Calculated properties

Crystal; Space group; Theory; Remark; Result
Y2SiO5; P21/c; r2SCAN + SOC; -; "valence-band spin splitting 0.00 meV; linear spin-splitting coefficient for holes 0.00 eV Å; conduction-electron spin splitting 0.00 meV; spin-splitting parameter α of the conduction band 0.00 eV Å"
FeRh2Pd; R-3m, #166; r2SCAN; -; E_form -0.03 eV per atom
K2Ni3PdF12; R-3m, #166; r2SCAN+U; -; mean combined spin moment of each Ni atom and the polarization it induces 2 μB
SeS2; C2, #5; r2SCAN+rVV10; -; "bulk-to-shear modulus ratio 1.98; P-wave velocity V_P 3.09 km s⁻¹; speed of sound (transverse waves) 1.70 km s⁻¹; average elastic wave velocity v_m 1.89 km s⁻¹; Debye temperature 192 K; minimum phonon thermal conductivity 0.42 W/(m K)"
RbSmO2; R-3m, #166; HSE06; 4f levels left out; calculated minimum vertical gap between the valence and conduction bands 5.04 eV
PbBeSi2O6; C2/c, #15; r2SCAN; -; "E above hull 57 meV/atom; atomisation energy per atom 5.94 eV per atom; density 4.88 g/cc; formation energy E_f calculated with spin–orbit coupling (SOC) -2.605 eV per atom"
C26H32F2S2; P-1, #2; r2SCAN+rVV10; -; "mean Bader atomic volume of carbon 9.2 Å³; mean Bader atomic volume of hydrogen 6.9 Å³; mean Bader atomic volume of sulfur 25.0 Å³; mean Bader atomic volume of fluorine 15.7 Å³"
ordered Sr0.5Ca1.5Zn; P4mm, #99; r2SCAN; -; bulk resistivity times mean free path along the axis where the product is largest 18.9 ×10⁻¹⁶ Ω m²
SrFeF5; P2_1/c, #14; r2SCAN+U; -; mean combined spin moment of each Fe atom and the polarization it induces 5 μB
RaV2F6; P-31m; HSE06; -; calculated band-gap energy 3.07 eV
AgAlCl5; C2/c, #15; r2SCAN+rVV10; -; "closest Al–Cl contact distance 2.12 Å; closest Ag–Cl contact distance 2.42 Å"
ScMgRuPt; F-43m, #216; r2SCAN; -; "closest Mg–Ru contact distance 2.74 Å; closest Sc–Pt contact distance 2.74 Å; closest Sc–Ru contact distance 2.74 Å"
NaErO2; C2/c, #15; r2SCAN; -; B_0 109 GPa
Mn2Fe2IrPtAl2; P-4m2, #115; r2SCAN; -; "N(E_F) with SOC 0.43 per eV per atom; cohesive energy per atom with spin-orbit coupling (SOC) 4.77 eV per atom"
Y3IrAu2In3; P-62m, #189; r2SCAN; -; calculated E_gap with SO coupling 0.00 eV
L21 Pd2MnIn; -; r2SCAN; -; "closest Pd–In contact distance 2.76 Å; closest Pd–Mn contact distance 2.76 Å"